First-principles data

[HSE06] Ba2LuTcO6 (Fm-3m): computed smallest direct gap = 1.44 eV
[HSE06] Ca3SeS2 (Immm): computed smallest direct gap = 3.75 eV, computed band gap including spin-orbit coupling = 3.12 eV